## Zn2MgS3 [Pmn2_1]
DFT (LDA) results
reciprocal of the direction-averaged inverse hole effective mass: 0.469 mₑ

## Tl2SbBi [P4/mmm], uniaxial strain ε = +2% along [001]
DFT-PBEsol results
DOS within ~0.2 eV of E_F: 0.525 states/eV per atom
average electron speed at the Fermi level: 6.478 10⁵ m/s
strain energy per atom: 1.421 meV per atom
longitudinal stress in uniaxial tension (+) or compression (−): 0.506 GPa

## VMgPCl [P4/mmm], biaxial ε_∥ = -2.25%, (001) plane
r2SCAN+rVV10 results
magnetic moment per atom: 0.00 μ_B/atom

## Au3Co3Mn2 [P-4m2]
DFT-PBEsol results
DOS within ~0.2 eV of E_F: 0.816 states/eV per atom
spin polarisation of the electronic states near the Fermi level: -47.76 %
maximum site-projected spin moment: 3.672 μ_B